güggenite (MgCu2O3), (100) slab, slab thickness = 4.1 Å by PBE (remark: doubtful) => E_vac − E_VBM 5.13 eV
Li2HOI [Pnma], (001) surface, 9.9 Å film by PBE => E_vac − E_VBM 5.75 eV
Al2PAs [R3m], (11-20) surface, 3.9 Å film by PBE+D4 => E_vac − E_VBM 5.77 eV
tetragonal ordered LiCl0.5Br0.5 (110) [P4/mmm], slab thickness = 21.4 Å by PBEsol => E_vac − E_VBM 6.74 eV